crystal; case; method; remark; result
am-Al2O3 with a surface OH concentration of 7.2 per nm²; "surface O atom (bonded to H and 2 Al; donating an H bond to O; 2.4 Å below the adsorbate-free surface's top heavy atom) beside adsorbed atomic O, coverage 0.90 per nm²"; r2SCAN+rVV10; "one small patch, and a learned potential made the glass; the surface is metastable, as it has a lower form; at best metastable, as a reacted form is lower; a bond of the surface opens"; "bond length O-H 1.04 Å; shortest bond length O-Al 1.78 Å; longest bond length O-Al 1.80 Å; hydrogen-bond length from H to its acceptor (donated to O) 1.44 Å"
α-cristobalite SiO2(101) with 4.9 single silanols per nm²; "surface O atom (bonded to H and Si, and to In of the adsorbate; donating an H bond to O; level with the adsorbate-free surface's top heavy atom) beside intact adsorbed InEt3, coverage 0.61 per nm²"; r2SCAN+rVV10; -; "bond length O-H 0.97 Å; bond length O-Si 1.64 Å; bond length O-In (to the adsorbate) 2.40 Å; hydrogen-bond length from H to its acceptor (donated to O) 2.17 Å"
hydroxylated m-HfO2(-111) slab with 2.3 singly coordinated and 2.3 bridge-bonded OH groups per nm² of surface; "surface O atom (bonded to H and Hf, and to Ta of the adsorbate; 0.1 Å above the adsorbate-free surface's top heavy atom) beside intact adsorbed Ta(NMe2)5, coverage 0.76 per nm²"; r2SCAN+rVV10; at best metastable, as a reacted form is lower; "bond length O-H 0.97 Å; bond length O-Hf 2.09 Å; bond length O-Ta (to the adsorbate) 2.29 Å"